At the r²SCAN+rVV10 level, calcite-type InBO<sub>3</sub> (R-3c, no. 167) shows a formation energy of -2.34 eV per atom.